Simulation summary

* slab model of the monoclinic ZrO<sub>2</sub> (111) surface (P21/c, free-standing, 5 cation layers), with 3 adsorbed NH<sub>3</sub> per face in a 49 Å² surface unit cell: r2SCAN+rVV10 (remark: not checked against measurements) surface stress along the cell's 7.33 Å edge (positive if tensile) 2.54 N/m, surface stress perpendicular to the cell's 7.33 Å edge (positive if tensile) 0.22 N/m, magnitude of the shear surface stress along the cell's 7.33 Å edge 0.61 N/m